Computed values

r²SCAN+rVV10 gives Hg(AsF6)Br (P1, no. 1) a magnitude of CQ(Br) of 376 MHz and a max. NQR freq. (Br) of 209 MHz. DFT-r2SCAN gives the strontium nickel iridium arsenide Sr2NiIr3As4 (P-4m2, no. 115) a magnitude of CQ(Ni) of 4.40 MHz and a max. NQR freq. (Ni) of 2.20 MHz. DFT-r2SCAN gives ZrS (P63/mmc) a magnitude of CQ(S) of 5.30 MHz and a max. NQR freq. (S) of 2.65 MHz. r²SCAN+rVV10 predicts that K2NaOI (P4/mmm, no. 123) has a magnitude of CQ(Na) of 12.5 MHz, a max. NQR freq. (Na) of 6.23 MHz, a principal component of the electric field gradient at the oxygen site of 2.86 ×10²¹ V/m², an EFG asymmetry parameter η at the O site of 0.00, a magnitude of CQ(O) of 1.77 MHz and a max. NQR freq. (O) of 0.532 MHz. DFT-r2SCAN gives the La-Co-Al compound LaCoAl6 (P4/mmm, no. 123) a magnitude of CQ(Co) of 19.2 MHz and a max. NQR freq. (Co) of 4.11 MHz. DFT-r2SCAN gives the lanthanum tantalum nitride LaTaN2 (R-3m, no. 166) a magnitude of CQ(Ta) of 19.3 MHz, a max. NQR freq. (Ta) of 4.14 MHz, a principal component of the electric field gradient at the nitrogen site of -0.87 ×10²¹ V/m², an EFG asymmetry parameter η at the N site of 0.00, a magnitude of CQ(N) of 0.428 MHz and a max. NQR freq. (N) of 0.321 MHz. DFT-r2SCAN predicts that NaScAs2O7 (C2, no. 5) has a magnitude of CQ(Sc) of 5.19 MHz, a max. NQR freq. (Sc) of 1.08 MHz, a principal component of the electric field gradient at the arsenic site of 12.9 ×10²¹ V/m², an EFG asymmetry parameter η at the As site of 0.15, a magnitude of CQ(As) of 96.8 MHz and a max. NQR freq. (As) of 48.6 MHz. DFT-r2SCAN predicts that the nickel zinc nitride Ni4ZnN (C2/c, no. 15) has a magnitude of CQ(N) of 0.490 MHz and a max. NQR freq. (N) of 0.489 MHz. DFT-r2SCAN gives the Ca-Mg-Zn compound CaMg4Zn (Pmma, no. 51) a magnitude of CQ(Zn) of 3.28 MHz and a max. NQR freq. (Zn) of 0.901 MHz. DFT-r2SCAN predicts that TaCrSi (P-62m) has a magnitude of CQ(Cr) of 11.3 MHz and a max. NQR freq. (Cr) of 5.91 MHz. DFT-r2SCAN gives the Cr-Co-Ni compound CrCo2Ni (R-3m, no. 166) a magnitude of CQ(Ni) of 11.2 MHz and a max. NQR freq. (Ni) of 5.60 MHz. DFT-r2SCAN predicts that the Mg-Pd-In compound MgPd3In3 (R-3m, no. 166) has a magnitude of CQ(Pd) of 36.9 MHz, a max. NQR freq. (Pd) of 11.1 MHz, a principal component of the electric field gradient at the indium site of 13.4 ×10²¹ V/m², an EFG asymmetry parameter η at the In site of 0.44, a magnitude of CQ(In) of 249 MHz and a max. NQR freq. (In) of 40.9 MHz. r²SCAN+rVV10 predicts that Cs2SnBr4Cl2 (C2/m, no. 12) has a magnitude of CQ(Cl) of 35.0 MHz and a max. NQR freq. (Cl) of 17.5 MHz. DFT-r2SCAN gives Ca2CoPdN (P4/mmm) a magnitude of CQ(Co) of 3.14 MHz, a max. NQR freq. (Co) of 0.671 MHz, a principal component of the electric field gradient at the nitrogen site of -2.29 ×10²¹ V/m², an EFG asymmetry parameter η at the N site of 0.01, a magnitude of CQ(N) of 1.13 MHz and a max. NQR freq. (N) of 0.851 MHz. DFT-r2SCAN gives TaNbO2N2 (C2/m, no. 12) a magnitude of CQ(Nb) of 49.6 MHz and a max. NQR freq. (Nb) of 8.21 MHz. DFT-r2SCAN gives Ba2Mg4Sn3Ge (P-4m2) a magnitude of CQ(Ge) of 80.5 MHz and a max. NQR freq. (Ge) of 13.4 MHz. r²SCAN+U gives the silver nickel scandium fluoride Ag2NiScF7 (Imm2, no. 44) a magnitude of CQ(Sc) of 11.5 MHz and a max. NQR freq. (Sc) of 2.42 MHz. DFT-r2SCAN gives Ag3Sn2Ge3P6 (I-43m, no. 217) a magnitude of CQ(Ge) of 0.537 MHz, a max. NQR freq. (Ge) of 0.089 MHz, a principal component of the electric field gradient at the phosphorus site of 4.36 ×10²¹ V/m² and an EFG asymmetry parameter η at the P site of 0.84. r²SCAN+rVV10 predicts that the sodium copper zinc chloride NaCuZn2Cl6 (C2/c, no. 15) has a magnitude of CQ(Cu) of 25.9 MHz, a max. NQR freq. (Cu) of 13.3 MHz, a principal component of the electric field gradient at the zinc site of 1.66 ×10²¹ V/m², an EFG asymmetry parameter η at the Zn site of 0.66, a magnitude of CQ(Zn) of 4.91 MHz and a max. NQR freq. (Zn) of 1.37 MHz. DFT-r2SCAN predicts that LaTaO4 (Cmc21) has a magnitude of CQ(Ta) of 737 MHz and a max. NQR freq. (Ta) of 157 MHz. DFT-r2SCAN predicts that CaY3Ru (C2/m) has a magnitude of CQ(Ru) of 69.9 MHz and a max. NQR freq. (Ru) of 18.9 MHz. r²SCAN+rVV10 predicts that C7H3BaNO4 (C2/c, no. 15) has a magnitude of CQ(N) of 4.58 MHz and a max. NQR freq. (N) of 3.79 MHz. r²SCAN+rVV10 gives bismuth antimonide (R-3m, no. 166) a magnitude of CQ(Sb) of 60.0 MHz and a max. NQR freq. (Sb) of 18.0 MHz. r²SCAN+U gives the calcium cobalt fluoride CaCo2F6 (P-31m, no. 162) a magnitude of CQ(Co) of 98.4 MHz, a max. NQR freq. (Co) of 21.1 MHz, a principal component of the electric field gradient at the fluorine site of -5.88 ×10²¹ V/m² and an EFG asymmetry parameter η at the F site of 0.12. r²SCAN+rVV10 predicts that C8H16Cl2CuHg2N8 (P-1, no. 2) has a magnitude of CQ(Cl) of 10.8 MHz and a max. NQR freq. (Cl) of 5.61 MHz. DFT-r2SCAN gives the Ir-Hf-Ga compound Ir2HfGa (I4/mmm, no. 139) a magnitude of CQ(Ga) of 4.76 MHz and a max. NQR freq. (Ga) of 2.38 MHz. DFT-r2SCAN gives the Sr-La-Zn compound SrLa2Zn9 (R-3m, no. 166) a magnitude of CQ(La) of 31.3 MHz and a max. NQR freq. (La) of 6.71 MHz. DFT-r2SCAN predicts that RbLa2C6O6N6Cl (P63/m, no. 176) has a magnitude of CQ(La) of 17.5 MHz, a max. NQR freq. (La) of 3.75 MHz, a principal component of the electric field gradient at the carbon site of 2.97 ×10²¹ V/m², an EFG asymmetry parameter η at the C site of 0.15, a principal component of the electric field gradient at the oxygen site of 11.7 ×10²¹ V/m² and an EFG asymmetry parameter η at the O site of 0.84. DFT-r2SCAN predicts that Pd5GeAs (P4/mmm) has a magnitude of CQ(As) of 1.17 MHz and a max. NQR freq. (As) of 0.585 MHz. DFT-r2SCAN gives Zr6ON (P-31c, no. 163) a magnitude of CQ(O) of 0.100 MHz, a max. NQR freq. (O) of 0.030 MHz, a principal component of the electric field gradient at the nitrogen site of -0.30 ×10²¹ V/m², an EFG asymmetry parameter η at the N site of 0.00, a magnitude of CQ(N) of 0.146 MHz and a max. NQR freq. (N) of 0.110 MHz. DFT-r2SCAN gives Sc4GeSbTe2 (P2/m) a magnitude of CQ(Sb) of 9.73 MHz and a max. NQR freq. (Sb) of 2.78 MHz. DFT-r2SCAN predicts that the strontium iridium germanide SrIrGe2 (Cmcm, no. 63) has a magnitude of CQ(Ge) of 35.1 MHz and a max. NQR freq. (Ge) of 5.72 MHz.